formula, symmetry, functional, remark, Sb₂Se₂Te–Bi₂Se₂Te mixing energy (R3m endmembers as reference) [meV/atom]
BiSbSe₂Te, Cm, HISS, doubtful: it includes the strain energy of another functional's geometry, 0.747